{"compound": "clean (110) surface of RuAl", "system": "surface Ru atom (bonded to 6 Al and 4 Ru, and to O of the adsorbate; 0.1 Å above the adsorbate-free surface's top heavy atom) beside intact adsorbed WOCl4, adsorbed at a surface density of 1.00 × 10¹⁴ per cm²", "method": "RPBE ΔSCF on r2SCAN+rVV10 geometries", "remark": "its lab check passed, but had no case like this; at best metastable, as a reacted form is lower", "Ru 3d5/2 BE shift from the substrate signal [eV]": 0.02}